First-principles data

compound, symmetry, theory, atomic volume [Å³ per atom]
Ga3AlAsSb3, Pmm2, SevenNet-0 (machine-learned potential), 28
rhombohedral NbZrPb2O6, "R3m, #160", SevenNet-l3i5 (machine-learned potential), 15